With DFT-LDA, we obtain for the (10-10) facet of hcp elemental silver (7.5 Å film) (remark: doubtful) a density of states N(E) averaged over approximately E_F ± 0.2 eV of 0.277 states/eV per atom.